With r2SCAN molecular dynamics, we obtain for the recoil ejection of H from the surface of initially bare amorphous HfO2, then with 10.0 HF per nm² added (1.19 nm² slab at 0 K, H launched along the outward normal from 2.12 Å below the top atom, 1 bond to substrate F) (remark: not checked against measurements; a learned potential made the glass) an estimated outward kinetic energy of the ejected H atom after a recoil of 7.709 eV of 0.11 eV and an estimated outward kinetic energy of the ejected H atom after a recoil of 8.714 eV of 1.53 eV.